Q: What does PBE give for La2NiIn8 [P4/mmm]?
A: The volume is 25.4 Å³ per atom.

Q: What does PBEsol give for MoSi3C4 [P3m1]?
A: The volume is 10.9 Å³ per atom.